| Crystal | Case | Functional | Remark | Initial-state O 1s core-level binding energy shift relative to the O average in the defect-free film [eV] | Initial-state O 1s core-level binding energy shift relative to the same atom in the defect-free structure [eV] |
|---|---|---|---|---|---|
| amorphous In-Ga-Zn-O (In:Ga:Zn = 1:3:2) | O atom (bonded to 2 Ga and 1 Zn; 3.53 Å from the defect) at interstitial H (charge -1; as a hydroxyl; nearest metals Ga at 2.4 Å, Zn at 2.6 Å, In at 3.0 Å, Ga at 3.1 Å and Zn at 3.3 Å) | r2SCAN | not checked against measurements; a learned potential made the glass; metals trap two of the electrons, and in HSE06 such forms are almost never as stable as charge +1; includes a lasting rearrangement of the glass; without the cell's charged background, about 0.2 eV higher per unit of positive charge; with the core hole its sign may differ | 0.58 | 0.23 |
| non-crystalline In-Ga oxide of metal composition In:Ga = 3:1 | O atom (bonded to 3 In and 1 Ga; 2.90 Å from the defect) at an O vacancy holding one H (charge +1; as H on metal; the missing O was bonded to 3 In and 1 Ga; nearest metals In at 2.1 Å, In at 2.4 Å, In at 2.5 Å, Ga at 3.2 Å and Ga at 3.4 Å) | r2SCAN | not checked against measurements; a learned potential made the glass; includes a lasting rearrangement of the glass; without the cell's charged background, about 0.2 eV higher per unit of positive charge; with the core hole its sign may differ | 0.25 | -0.04 |
| amorphous In-Ga-Zn oxide (In:Ga:Zn = 2:2:1) | O atom (bonded to 1 In and 2 Ga; 3.38 Å from the defect) at interstitial H (charge -1; as H on metal; nearest metals In at 1.8 Å, Ga at 2.7 Å, In at 2.9 Å, Ga at 3.3 Å and Ga at 3.7 Å) | r2SCAN | not checked against measurements; a learned potential made the glass; usually not the lowest form at this charge; includes a lasting rearrangement of the glass; without the cell's charged background, about 0.2 eV higher per unit of positive charge; with the core hole its sign may differ | -0.21 | -0.03 |
| amorphous In-Ga oxide (In:Ga = 1:2) | O atom (bonded to 1 In and 2 Ga; 3.47 Å from the defect) at interstitial H (charge +1; as a hydroxyl; nearest metals Ga at 2.5 Å, Ga at 2.6 Å, In at 2.7 Å, Ga at 2.7 Å and In at 2.9 Å) | r2SCAN | not checked against measurements; a learned potential made the glass; includes a lasting rearrangement of the glass; without the cell's charged background, about 0.2 eV higher per unit of positive charge; with the core hole its sign may differ | 0.38 | -0.01 |
| non-crystalline InGaZnO₄ formed by cooling at 270 kelvin per picosecond | O atom (bonded to 2 In, 1 Ga and 1 Zn; 3.64 Å from the defect) (the lower in shift of 2 such) at interstitial H (charge -1; as a hydroxyl; nearest metals Zn at 2.5 Å, Ga at 2.8 Å, In at 2.9 Å, Zn at 3.0 Å and Ga at 3.1 Å) | r2SCAN | not checked against measurements; a learned potential made the glass; metals trap two of the electrons, and in HSE06 such forms are almost never as stable as charge +1; includes a lasting rearrangement of the glass; without the cell's charged background, about 0.2 eV higher per unit of positive charge; with the core hole its sign may differ | -0.42 | 0.14 |
| amorphous In-Ga-Zn oxide (In:Ga:Zn = 2:1:2) | O atom (bonded to 2 In and 1 Ga; to 2 In, 1 Ga and 1 Zn without the defect; 2.78 Å from the defect) at an O vacancy holding one H (charge +1; as H on metal; the missing O was bonded to 3 In and 1 Ga; nearest metals Ga at 1.9 Å, In at 2.2 Å, In at 2.4 Å, In at 2.5 Å and Ga at 3.4 Å) | r2SCAN | not checked against measurements; a learned potential made the glass; without the cell's charged background, about 0.2 eV higher per unit of positive charge; with the core hole its sign may differ | -0.12 | -0.12 |
| non-crystalline In-Zn oxide of metal composition In:Zn = 1:1 | O atom (bonded to 4 In; 3.03 Å from the defect) at interstitial H (charge -1; as H on metal; nearest metals In at 1.8 Å, Zn at 1.9 Å, In at 2.5 Å, In at 2.8 Å and Zn at 2.8 Å) | r2SCAN | not checked against measurements; a learned potential made the glass; usually not the lowest form at this charge; without the cell's charged background, about 0.2 eV higher per unit of positive charge; with the core hole its sign may differ | 0.07 | -0.27 |
| amorphous In-Ga-Zn oxide (In:Ga:Zn = 4:2:3) | O atom (bonded to 2 In and 2 Ga; 3.72 Å from the defect) at interstitial H (charge +1; as a hydroxyl; nearest metals Zn at 2.3 Å, Zn at 2.4 Å, Zn at 2.4 Å, In at 2.5 Å and Ga at 3.0 Å) | r2SCAN | not checked against measurements; a learned potential made the glass; without the cell's charged background, about 0.2 eV higher per unit of positive charge; with the core hole its sign may differ | 0.90 | 0.08 |